r²SCAN gives an O atom (bonded to 2 In and 1 Ga; 3.14 Å from the defect) at interstitial H (charge -1; as a hydroxyl; nearest metals Ga at 2.6 Å, In at 2.9 Å, In at 3.0 Å, Ga at 3.8 Å and Zn at 3.8 Å) in low-density amorphous InGaZnO<sub>4</sub> (4.75 g/cm³) (remark: not checked against measurements; a learned potential made the glass; metals trap two of the electrons, and in HSE06 such forms are almost never as stable as charge +1; without the cell's charged background, about 0.2 eV higher per unit of positive charge; with the core hole its sign may differ) an initial-state O 1s core-level shift (CLS) from the mean O binding energy in the defect-free film of -0.20 eV and a change in the atom's initial-state O 1s binding energy on introducing the defect of -0.36 eV.